{"compound": "reaction cyclo[C(CH(CH3)2)CHCH2C(CH3)CHCH]* → cymene* + H* on Ru(0001)", "system": "cymene: p-cymene", "method": "harmonic transition-state theory on optB88-vdW//rev-vdW-DF2", "remark": "the same calculation in rev-vdW-DF2 missed its lab check on barriers", "log₁₀ of the forward rate constant kf (s⁻¹) at 200 °C": 9.6, "log₁₀ of the forward rate constant kf (s⁻¹) at 300 °C": 10.3, "log₁₀ of the forward rate constant kf (s⁻¹) at 400 °C": 10.8, "base-10 logarithm of the per-site reverse rate constant in s⁻¹ at 300 °C and unit coverages": 3.6}
{"compound": "dissociation of adsorbed MoO₂F into adsorbed MoO₂ and F on Mo(111)", "method": "harmonic transition-state theory on RPBE//rev-vdW-DF2", "remark": "the saddle has no imaginary mode on a rigid slab", "log₁₀ of the forward rate constant kf (s⁻¹) at 200 °C": 11.4, "log₁₀ of the forward rate constant kf (s⁻¹) at 300 °C": 11.7, "log₁₀ of the forward rate constant kf (s⁻¹) at 400 °C": 12.0, "base-10 logarithm of the per-site reverse rate constant in s⁻¹ at 300 °C and unit coverages": 11.7}